{"compound": "surface-hydroxylated m-HfO2(001) (7.6 OH_br/nm²)", "system": "surface Hf atom (bonded to 6 O, and to C of the adsorbate; 1.2 Å below the adsorbate-free surface's top heavy atom) beside intact adsorbed HfCp(NMe2)3, θ = 0.95 nm⁻²", "method": "PBEsol ΔSCF on r2SCAN+rVV10 geometries", "remark": "its lab check passed, but had no case like this; partly dissociated, with a bond stretched by over 18%; its calibration, in a metal, may not carry over; at best metastable, as a reacted form is lower; less sure for a transition metal in a compound", "Hf 4f7/2 core-level binding energy (CLBE, from the surface's pre-adsorption vacuum level, aligned to one measured peak) [eV]": 20.71}